Simulation summary

Crystal, Space group, Method, Result
Y2Ir5GaB2, P4/mbm, r²SCAN, density of states at the Fermi energy including spin-orbit interaction 0.22 per eV per atom
SrLaAu3, Cmcm, r²SCAN, density of states at the Fermi energy including spin-orbit interaction 0.48 per eV per atom
Mg6RhAu5, Cmmm, r²SCAN, density of states at the Fermi energy including spin-orbit interaction 0.31 per eV per atom
YMgSb, I4/mmm, r2SCAN+rVV10, density of states at the Fermi energy including spin-orbit interaction 0.34 per eV per atom
BaPtZn3, Cmcm, r²SCAN, density of states at the Fermi energy including spin-orbit interaction 0.43 per eV per atom
CoPt2Zn, Cmmm, r²SCAN, density of states at the Fermi energy including spin-orbit interaction 0.42 per eV per atom; cohesive energy with SOC 4.44 eV atom⁻¹
MgPtAu, Cmcm, r²SCAN, density of states at the Fermi energy including spin-orbit interaction 0.32 per eV per atom
Y6GaSn2, P-62m, r²SCAN, density of states at the Fermi energy including spin-orbit interaction 0.41 per eV per atom
Ca2HgSn, Fm-3m, r²SCAN, density of states at the Fermi energy including spin-orbit interaction 0.03 per eV per atom
La3Rh4Pb13, Pm-3n, r²SCAN, density of states at the Fermi energy including spin-orbit interaction 0.39 per eV per atom
TlMn2S4, P2/m, r²SCAN, density of states at the Fermi energy including spin-orbit interaction 0.40 per eV per atom
CePt2In, P6_3/mmc, r²SCAN, density of states at the Fermi energy including spin-orbit interaction 1.23 per eV per atom
Ca4Hg3Sb, I4/mmm, r²SCAN, density of states at the Fermi energy including spin-orbit interaction 0.32 per eV per atom
RaAgF6, R-3m, r²SCAN, density of states at the Fermi energy including spin-orbit interaction 0.55 per eV per atom
Sn3Sb, C222, r2SCAN+rVV10, density of states at the Fermi energy including spin-orbit interaction 0.52 per eV per atom
HfZrPt, P4/mmm, r²SCAN, density of states at the Fermi energy including spin-orbit interaction 0.47 per eV per atom; cohesive energy with SOC 6.37 eV atom⁻¹